Simulation summary

Crystal & Space group & Functional & Result \\
\hline
La3ScNi8 & R3m & r2SCAN & interband ε2 (0.5 eV) 78; interband ε2 (0.75 eV) 68; interband ε2 (1 eV) 58; interband ε2 (1.25 eV) 43; interband ε2 (1.5 eV) 30; interband ε2 (2 eV) 26 \\
Ca2LaAu3 & P4/mmm & r2SCAN & colour CIELAB (L*) 82; colour CIELAB (a*) -1; colour CIELAB (b*) 33; colour CIELAB (C*) 33 \\
Ca2Zn3GaGe4 & P-4m2 & r2SCAN & colour CIELAB (L*) 79; colour CIELAB (a*) 0.00; colour CIELAB (b*) 0.00; colour CIELAB (C*) 1 \\
Rb3Ce3InSe8 & R-3m & r²SCAN+rVV10 & volume 33.3 Å³/atom \\
Sc3Pd12Sb & P4/mmm & r2SCAN & nearest neighbours (Sc–Pd) 2.77 Å; nearest neighbours (Pd–Pd) 2.80 Å; nearest neighbours (Pd–Sb) 2.82 Å \\
BaSr2In2O6 & I4mm & r2SCAN & density 5.96 g/cm³ \\
CrRuIr2 & Pmm2 & r2SCAN & bulk modulus 291 GPa \\
Rb3YTh2Te6 & C2/m & r²SCAN+rVV10 & states at the Fermi level per eV per atom of its element (Y 4d) 1.13; states at the Fermi level per eV per atom of its element (Th 6d) 1.62; states at the Fermi level per eV per atom of its element (Th 5f) 0.45; states at the Fermi level per eV per atom of its element (Te 5s) 0.004; states at the Fermi level per eV per atom of its element (Te 5p) 0.095 \\